Calculated properties

Calculations on a vanadium-on-magnesium substitution in MgZn₃Se₄ [P4̄3m, #215] (ordered phase of the alloy) with DFT-HSE06 (remark: less sure for a partly filled d or f shell; the host's gap may be too narrow; this method missed its lab check) yield a trap level E_t − E_v (0/+) of 1.48 eV and a trap depth E_c − E_t (0/+) of 1.16 eV. Calculations on a Zn atom (bonded to 4 O; 2.23 Å from the defect) at interstitial H (charge +1; as a hydroxyl; nearest metals Zn at 2.2 Å, Zn at 2.4 Å, Zn at 2.6 Å, Zn at 2.7 Å and In at 2.8 Å) in amorphous InZnO_x (In/Zn = 1/5) with DFT-r2SCAN (remark: not checked against measurements; a learned potential made the glass; without the cell's charged background, about 0.2 eV higher per unit of positive charge; with the core hole its sign may differ) yield a Zn 1s binding energy shift in the initial-state approximation, relative to the Zn mean in the pristine film of -0.19 eV and an initial-state chemical shift of the Zn 1s XPS binding energy from the same atom's defect-free value of 0.11 eV. Calculations on sodium interstitial in amorphous W₃₆Si₁₄N₅₀ (relaxation started from the biggest holes in the network, averaged over sites) with DFT-r2SCAN (remark: this method missed its lab check; a learned potential made the glass; the glass settled further at some sites; single hops understate the barrier to diffusion) yield a migration barrier of the lowest-energy single hop, relative to its starting site of 2.34 eV and a solution energy at the saddle point of the lowest-barrier hop, relative to bulk Na of 1.19 eV. Calculations on the reaction Rh(hfac)(CO)2* → Rh(hfac)(CO)* + CO* on Rh(100) (hfac: hexafluoroacetylacetonate) with harmonic transition-state theory on optB88-vdW//rev-vdW-DF2 (remark: the same calculation in rev-vdW-DF2 missed its lab check on barriers) yield a log10(k_f/s⁻¹) at 200 °C of 10.7, a log10(k_f/s⁻¹) at 300 °C of 11.1, a log10(k_f/s⁻¹) at 400 °C of 11.4, a log10 of the reverse rate constant in s⁻¹ at 300 °C, per site at unit coverages of 9.7 and a log10 γ at 300 °C, γ = reaction probability per gas-surface collision of 0.0. With binary-encounter-Bethe (BEB) theory on G0W0 levels//ωB97X-D3(BJ), we obtain for gaseous GaCl2(hmds) (name: (bis(trimethylsilyl)amido)dichlorogallium) (remark: not checked against measurements) an electron collisional ionisation rate coefficient in a Maxwellian plasma with kT_e = 2 eV of 7.1e-16 m³/s, an electron collisional ionisation rate coefficient in a Maxwellian plasma with kT_e = 3 eV of 6.6e-15 m³/s, an electron collisional ionisation rate coefficient in a Maxwellian plasma with kT_e = 5 eV of 4.7e-14 m³/s and an electron collisional ionisation rate coefficient in a Maxwellian plasma with kT_e = 10 eV of 2.6e-13 m³/s. With rev-vdW-DF2 on r²SCAN+rVV10 geometries, we obtain for the reaction Si-CH3 + H2S → Si-SH + CH4 of one molecule with one Si-CH3 bond in low-k organosilicate glass (SiCOH) with a 1:3 CH3:Si ratio (Si₃₀C₁₀O₅₅H₃₀ supercell) (one typical bond, r = 1.84 Å, θ(Si–C–X) = 110°/111°/111°, nearest neighbors of attacked Si: 3 O and 1 C, of leaving C: 3 H and 1 Si) (remark: barely checked against measurements; the glass is a bond-switching model; probably about 0.2 eV too low, to judge by coupled cluster on molecules; the saddle has a second imaginary mode) an E(TS) − E(free molecule) − E(empty glass) of 2.45 eV and an activation energy relative to the molecule's lowest-energy state next to the bond of 2.79 eV. With HSE06 + transition-state theory with a kT/h prefactor, we obtain for an ordinary near-interfacial Ge-Ge bond in atomistic model 2 of GeO₂ on a Ge(001) substrate (0.0 Å into the Ge from interface 1, total charge 0, reaction: Ge-Ge + H2O → Ge-OH + H-Ge) (remark: one path at one site in one model; the bonds that change differ from those named; not checked against measurements) an order of magnitude, log10(k/s⁻¹), of the forward rate with zero-point vibrational energy correction at 125 °C of -8.7, an order of magnitude, log10(k/s⁻¹), of the forward rate with zero-point vibrational energy correction at 400 °C of 0.4, a log10 k_−1 (k_−1 in s⁻¹, reverse step, ZPE-corrected) at 125 °C of -0.3 and a log10 k_−1 (k_−1 in s⁻¹, reverse step, ZPE-corrected) at 400 °C of 5.3. With rev-vdW-DF2, we obtain for the band of the C-H stretch of CH3 bonded to N (the lower in wavenumber of 2 such; 4 modes per cell) at the reacting site after the step SiMe2(NMe2)2 → SiMe2(NMe2)* + NMe2* on bare (0001) surface of α-Al₂O₃ (lateral cell size 1.4 nm²) (remark: other bonds also changed, which the equation doesn't show; the product may have lower forms) an average length of the bonds undergoing the stretching vibration of 1.116 Å. Calculations on the band of the O-H stretch of OH bonded to Si (one mode per cell) at the reacting site before the step O-Ru(C5H5)* + HCOOH → O-Ru(O2CH)* + CpH (earlier: RuCp2 binds at O-H and loses Cp as CpH) on α-cristobalite SiO2(101) with 4.9 single silanols per nm² (1.6 nm² cell) with rev-vdW-DF2 yield an average length of the bonds undergoing the stretching vibration of 0.976 Å. With LC-ωPBE-D3(BJ)/SMD//B3LYP-D4, we obtain for Si–N bond cleavage in the silicon nitride cluster model Si(NHSiH₃)(OH)₂-NHSiH₃ by F⁻ with NH₄⁺ in aqueous solution (1 M pre-complexed etchant, +3 explicit H2O, associative route) (remark: this method missed its lab check; ωB97M-V's Si-N barriers are far below those from measured etch rates) an activation free energy at 25 °C (largest rise from the reactants or any earlier minimum) of 47.0 kJ/mol and a log10 of the per-bond transition state theory rate in s⁻¹ at 25 °C with 1 M preformed etchant complex of 4.6. With DFT-r2SCAN, we obtain for silicon hopping between interstitial positions in cubic boron monoarsenide [F4̄3m, #216] (path: the lowest for long-range travel, charge 0) (remark: a rival form or path lies close; not checked against measurements) an E_m(ΔV/V_0 = -1.5%, hydrostatic strain) of 1.881 eV, an E_m(ΔV/V_0 = +1.5%, hydrostatic strain) of 1.942 eV, a migration energy at -2% biaxial strain in the (001) plane for the most favorable orientation of 2.035 eV, an activation energy for migration in the most favorable orientation, uniaxially stressed along [110] to -1% strain of 1.939 eV and an activation energy for migration in the most favorable orientation, uniaxially stressed along [110] to +1% strain of 1.882 eV. Calculations on a defect pair of a silicon-on-hafnium substitution and a tungsten-on-hafnium substitution in hafnium zirconate (HfZrO₄) [Pc, #7] (polar orthorhombic phase, Hf and Zr in alternate (001) planes, charge +1, spin 1/2, about C1 symmetry, nucleus: W with 7 O at 1.87 to 2.36 Å, part of the defect and with the most spin) with PBEsol on HSE06 geometries (remark: transition-metal guests' couplings missed their lab check; the orbital term is left out, and may be large; the isotropic part lacks core polarization) yield an anisotropic ¹⁸³W hyperfine coupling constant b (A∥ = a + 2b) of -33.7 MHz. Calculations on a C atom (bonded to 2 O and C, and to W of the surface) of intact adsorbed CF3COOH on pristine W(110) (surface coverage 0.88 nm⁻²) with r²SCAN ΔSCF on r²SCAN+rVV10 geometries (remark: not checked against measurements) yield a C 1s binding energy shift with respect to C bound to 2 O and another C in gaseous CF₃COOH (adsorbate-free surface's work function added) of -4.65 eV, an initial-state contribution to the C 1s core-level shift relative to C bonded to 2 O and C in gas-phase CF₃COOH (work function of the adsorbate-free surface added) of -0.80 eV and a screening contribution to the C 1s binding energy shift with respect to C bound to 2 O and C in gaseous CF₃COOH (adsorbate-free surface work function added) of -3.85 eV. With DFT-r2SCAN, we obtain for a Zn atom (with a share of the trapped electrons; neighbours O at 2.01, 2.05 and 2.08 Å; nearest metal Zn at 2.44 Å; 4.5 Å from the defect) at interstitial H (charge -1; as a hydroxyl; nearest metals Zn at 2.3 Å, Zn at 2.5 Å, Zn at 2.5 Å, Zn at 2.6 Å and Zn at 2.9 Å) in amorphous 1:1:4 indium-gallium-zinc oxide (remark: not checked against measurements; a learned potential made the glass; metals trap two of the electrons, and in HSE06 such forms are almost never as stable as charge +1; includes a lasting rearrangement of the glass; without the cell's charged background, about 0.2 eV higher per unit of positive charge; with the core hole its sign may differ) a Zn 1s binding energy shift in the initial-state approximation, relative to the Zn mean in the pristine film of 0.68 eV and an initial-state chemical shift of the Zn 1s XPS binding energy from the same atom's defect-free value of 0.92 eV. With DFT-r2SCAN, we obtain for antimony diffusing by the vacancy mechanism in titanium (Ti) [P6₃/mmc, #194] (occupying the Ti lattice site, associated with a missing Ti atom) (remark: not checked against measurements) an E_m in the (001) plane of 0.76 eV, an upper bound on the barrier to 3D long-range migration, E_m of 1.16 eV, an E_saddle,max (solute hops) − E_min (solute–vacancy pair) of 0.76 eV and an impurity–vacancy binding energy (positive if attractive) of 0.31 eV. Calculations on a surface O atom (bonded to 2 Ti, and to Hf of the adsorbate; level with the adsorbate-free surface's top heavy atom; one of 2 alike) beside intact adsorbed HfCl4 on clean anatase-TiO₂(101) slab (surface coverage 0.86 nm⁻²) with HSE06 ΔSCF on r²SCAN+rVV10 geometries (remark: its lab check passed, but had no case like this) yield an O 1s core ionization energy (relative to the vacuum level of the surface with no adsorbate, calibrated using one experimental peak) of 535.86 eV and an O 1s core-level shift with respect to the substrate line of 0.21 eV. Calculations on an O atom (neighbours Ga at 1.88 Å (which has 5 O), Ga at 1.91 Å (5 O), Ga at 1.95 Å (5 O)) in amorphous InGaO_x (In/Ga = 1/5) (quenched structure 2, no defects, broadening of 1 eV, energy axis shifted so the ZnO peak matches experiment) with r²SCAN with a full core hole (remark: not checked against measurements; a learned potential made the glass) yield a cross section at the 1st of 4 maxima in the O K-edge NEXAFS spectrum of 1.62 Mb, a σ_abs at O K-edge peak 2 of 4 of 0.64 Mb, an O K-edge XANES intensity at the top of peak 3 of 4 (as a cross section) of 0.81 Mb and an O K-edge NEXAFS peak height (absolute cross section, 4th of 4 peaks) of 0.51 Mb. Calculations on the reaction NiCl2(N2H4)* + N2H4(g) → NiCl2(N2H4)2* at the added Ni atom (originally bonded to 3 Ni) on (111) surface of nickel with one adatom (lateral cell area of 1.30 nm²) with rev-vdW-DF2//r²SCAN+rVV10 (remark: not checked against measurements; a state may be metastable) yield a ΔE_rxn for the ligand-uptake step of -1.16 eV. With HSE06 on r²SCAN geometries, we obtain for an In atom (neighbours O at 2.08, 2.09, 2.13 and 2.17 Å; H at 2.24 Å; nearest metal Zn at 3.12 Å; 2.11 Å from the defect) at an O vacancy with one H 2.3 Å away (charge 0; as H on metal; the missing O was bonded to 3 In; the metals nearest to the vacant site are In at 1.9 Å, In at 2.1 Å, In at 2.2 Å, In at 2.9 Å and In at 3.3 Å) in amorphous InZnO_x (In/Zn = 5/1) (remark: a learned potential made the glass; it may ionize in a larger cell; this form is never the stable one in HSE06) an integrated s spin density within the atom's PAW sphere of 0.041 electrons, a p component of the local spin magnetization in the PAW sphere of 0.036 electrons and a n_d↑ − n_d↓ in the atom's PAW sphere of 0.010 electrons. With HISS, we obtain for a defect pair of a substitutional zinc dopant and cobalt in an interstitial position in elemental silicon (Si) (overall spin moment 1 μB when the defect charge is 0, 2 μB when it is -1) (remark: the spin is unsure; such barriers missed their lab check, and real ones can be far lower) a classical electron trapping barrier from configuration-coordinate potential energy curves, defect charge 0 before capture of 0.93 eV, a Marcus-theory energy barrier to electron capture, initial charge 0 of 0.83 eV and an E_b (Marcus), hole capture, q = -1 of 0.20 eV. Calculations on the Pt(CH₃)(CO)* fragmentation step giving Pt(CO)* + CH₃* on an Pt(111) slab with rev-vdW-DF2 yield a Pt-C separation at the saddle point for the dissociating bond of 2.16 Å, a transition-state imaginary-mode wavenumber with immobile slab atoms, sign dropped of 148 cm⁻¹, a Bader charge on the adsorbate in the transition state (net) of -0.02 e and a zero-point energy correction to the forward activation energy of -0.05 eV. With r²SCAN on r²SCAN+rVV10 geometries, we obtain for reacted B2H6 (split into B2H5 (on N and Si) and H (on Si)) on adsorbate-free β-Si₃N₄(0001) (surface coverage 0.67 nm⁻²) (remark: the surface is metastable, as it has a lower form; other products may be lower) an adsorbate-induced VL shift vs. the surface before adsorption of -0.21 eV. With RPBE, we obtain for an Mn atom replacing Mo at the coincident-lattice interface between tetragonal MoSi₂(110) and the (0001) face of Ti (1 solute per 0.71 nm², 4:9 surface unit cell match, twist angle 0.1°, Ti strain 2.8% and 2.5%) (remark: the same calculation in r2SCAN missed its lab check; an idealized interface, with no sites tried inside the Ti; the conductor would break within itself first) a Rice-Wang strengthening energy per solute atom (positive = strengthening, negative = embrittling), solute remaining on the Ti surface of 2.21 eV. With rev-vdW-DF2, we obtain for TiI4 adsorbed on Al-terminated γ-TiAl(110) precovered with 8.8 H per nm² (1.37 nm² cell) (remark: this method missed its lab check on clean surfaces) an E_ad (negative = bound) of -2.63 eV.